DFT results

C5H8NO3PS in P2_1/c, at 3 GPa / r2SCAN+D4 / hole effective mass (harmonic mean over directions) 3.629 m_e
S4Se6Sn4Zr in P3m1 / r2SCAN+D3(BJ) / hole effective mass (harmonic mean over directions) 0.590 m_e / median energy of optical excitations 4.839 eV
MgC2 in P42/mnm, +1.5% biaxial strain in the (110) plane, other dimensions held / GGA-PBEsol (remark: doubtful) / hole effective mass (harmonic mean over directions) 1.496 m_e
silver dicyanamide in Cmcm, +1% uniaxial strain along [001] / GGA-PBEsol (remark: doubtful) / hole effective mass (harmonic mean over directions) 1.212 m_e
Cs2PdHg2Cl8 in C2/m / M06-SX (remark: doubtful) / hole effective mass (harmonic mean over directions) 4.567 m_e
C2CuNa in P4/mmm / LDA / hole effective mass (harmonic mean over directions) 1.678 m_e
C4H5N3O2 in P1 / r2SCAN+D3(BJ) / hole effective mass (harmonic mean over directions) 1.592 m_e
Hf2In4O12Sn in P1 / GGA-PBEsol (remark: doubtful) / hole effective mass (harmonic mean over directions) 2.611 m_e
PbSnZn2Te4 in P3m1 / GGA-PBEsol (remark: doubtful: the gap is so narrow that the bands may be inverted) / hole effective mass (harmonic mean over directions) 0.363 m_e
MnO6Y2Zn in C2/m, spins ferromagnetic / GGA-PBEsol / hole effective mass (harmonic mean over directions) 2.397 m_e / largest single-site spin moment (m_max) 2.402 Bohr magnetons
Cd2Mg3S6Zn in P3m1 / GGA-PBEsol / hole effective mass (harmonic mean over directions) 0.571 m_e / arithmetic mean of the Voigt and Reuss shear moduli 19.00 GPa / VRH-averaged elastic modulus E 51.67 GPa / elastic stiffness coefficient c11 87.47 GPa / elastic stiffness coefficient c12 50.68 GPa
AsBr4Rb in C2 / GGA-PBEsol (remark: doubtful) / hole effective mass (harmonic mean over directions) 3.182 m_e
Pb3Cd2Se5 in R-3m / GGA-PBEsol (remark: doubtful: the gap is so narrow that the bands may be inverted) / hole effective mass (harmonic mean over directions) 0.224 m_e
Mg2PbS3 in P-3m1 / SCAN / hole effective mass (harmonic mean over directions) 0.418 m_e
KScSiSe2S2 in P21 / SCAN+rVV10 / hole effective mass (harmonic mean over directions) 1.322 m_e
ZrHfSnSe6 in P3m1 / MGGAC / hole effective mass (harmonic mean over directions) 0.611 m_e
Y4SiO8 in C2/m, at 1.5 GPa / r²SCAN (remark: doubtful) / hole effective mass (harmonic mean over directions) 4.200 m_e
MgPbSe2 in Amm2 / rev-vdW-DF2 / hole effective mass (harmonic mean over directions) 0.163 m_e
fluorine in R-3m, at 4 GPa / r2SCAN+D4 (remark: doubtful) / hole effective mass (harmonic mean over directions) 3.313 m_e
beta-Si3N4 in P63/m / r2SCAN+rVV10 / hole effective mass (harmonic mean over directions) 1.002 m_e
Li6PO5I in F-43m, +3% biaxial strain in the (001) plane, other dimensions held / MS0 (remark: doubtful) / hole effective mass (harmonic mean over directions) 3.555 m_e
AlCaInSe4 in I-4, -2% biaxial strain in the (100) plane / r²SCAN / hole effective mass (harmonic mean over directions) 1.081 m_e / total energy per atom referenced to zero strain 3.305 meV atom⁻¹ / half-trace of the in-plane stress tensor (compression negative) -0.914 GPa
C28H24N2O4S4 in P-1, at 2 GPa / r2SCAN+rVV10 (remark: doubtful: the cell isn't fully relaxed) / hole effective mass (harmonic mean over directions) 7.803 m_e
F6InP in R-3 / mBEEF / hole effective mass (harmonic mean over directions) 3.877 m_e
B2Ba2MgO6 in R-3m / TPSS / hole effective mass (harmonic mean over directions) 1.295 m_e
CrLiNaO4 in I-4 / HSE06 (remark: doubtful) / hole effective mass (harmonic mean over directions) 8.043 m_e
C10H8I2N2Pt in C2/c, at 4 GPa / r2SCAN+D3(BJ) (remark: doubtful) / hole effective mass (harmonic mean over directions) 2.128 m_e
InO7Pt2Y in Imma / r²SCAN / hole effective mass (harmonic mean over directions) 1.543 m_e / arithmetic mean of the Voigt and Reuss shear moduli 103.3 GPa / VRH-averaged elastic modulus E 267.2 GPa / Hill-averaged Poisson ratio 0.294 / polycrystalline longitudinal sound velocity 6.228 km/s
BaHfO8Sb2 in C2/m, -0.75% biaxial strain in the (001) plane / LDA (remark: doubtful) / hole effective mass (harmonic mean over directions) 3.084 m_e
Li7O6Sb in R3 / mBJ (remark: doubtful) / hole effective mass (harmonic mean over directions) 7.569 m_e
BaGa2HfO6 in R-3 / GGA-PBEsol / hole effective mass (harmonic mean over directions) 1.779 m_e / arithmetic mean of the Voigt and Reuss shear moduli 46.72 GPa / VRH-averaged elastic modulus E 122.5 GPa / elastic stiffness coefficient c11 231.3 GPa / elastic stiffness coefficient c12 89.65 GPa
Ca5TaSb3O15 in P3m1 / GGA-PBEsol / hole effective mass (harmonic mean over directions) 1.585 m_e